Computed values

- Mo (110), bare, inhibitor layer of methanesulfonic acid (bound by MeSO3H → CH3SO3* + ½ H2), surface cell area 1.54 nm², 0.7 molecules nm⁻²: r²SCAN+rVV10 fraction of the surface covered by the molecules' van der Waals spheres 0.13, diameter of the widest opening 10.3 Å, mean height of the molecules' top atoms above the surface 4.8 Å
- tetragonal (P42/nmc) Hf0.5Zr0.5O2 with Gd on 6.25% of the cation sites and compensating vacancies on 1.56% of the O sites, clamped to the polar phase's (111) plane at -1% biaxial strain, in its own lowest orientation, one quasi-random Hf15Zr15Gd2O63 cell: r²SCAN (remark: not checked against measurements) shortest edge of the pseudocubic cell 5.106 Å, middle edge of the pseudocubic cell 5.125 Å, longest edge of the pseudocubic cell 5.183 Å
- reaction cyclo[CCHCHCHCHCH]* → CHCHCHCHCHC* on Si-terminated C49-TiSi2(021) (axes a < c < b): harmonic transition-state theory on r²SCAN+rVV10//rev-vdW-DF2 (remark: the same calculation in rev-vdW-DF2 missed its lab check on barriers) log10 of the forward rate constant in s⁻¹ (200 °C) 0.2, log10 of the forward rate constant in s⁻¹ (300 °C) 2.2, log10 of the forward rate constant in s⁻¹ (400 °C) 3.7, log10 of the backward rate constant in s⁻¹ (300 °C) 4.5
- gas-phase reaction CH3CHCCCH2 → CH2CCCH + CH3: PBE0-D3(BJ) (remark: not checked against measurements) reaction enthalpy at 298 K 348.8 kJ/mol, reaction entropy at 298 K and 1 bar 166 J/(mol K)
- a 4-atom Rh cluster on monolayer MoSe2, lowest form found, unreacted with the surface: PBEsol (remark: the same calculation in r2SCAN+rVV10 missed its lab check) binding energy per atom against isolated adatoms (positive if bound) 0.72 eV, energy per atom relative to the bulk metal 2.42 eV, binding energy per atom against free atoms (positive if bound) 4.26 eV
- hexagonal molybdenum monocarbide (MoC) (P-6m2), aluminum diffusing by the vacancy mechanism, substitutional on the Mo site, paired with V_Mo: r²SCAN (remark: not checked against measurements) solute-vacancy binding energy (positive if they attract) 0.49 eV
- alpha-aluminum oxide (R-3c), Ru_Al defect, net magnetization 1 μB (q = -2), 2 μB (q = -3), metastable geometry for q = -2: DD-r²SCAN (remark: one charge is never the lowest (negative U)) transition level above valence band (-2/-3) 8.27 eV, transition level below conduction band (-2/-3) 1.88 eV
- SiO2 in the amorphous state, one NH3 molecule, at one supercell's bottleneck, ringed by 9 Si and 9 O atoms and centred 1.99 Å from the nearest atom of the empty host, with a closest H–O contact of 2.14 Å: r²SCAN+rVV10 (remark: a learned potential made the glass; a lower path may be missing) length of the hop over the barrier 2.0 Å, largest net move of an atom of the glass in the hop over the barrier 0.9 Å, barrier of that single hop from its shallower side (at coarser settings) 0.20 eV, barrier of that single hop from its deeper side (at coarser settings) 0.56 eV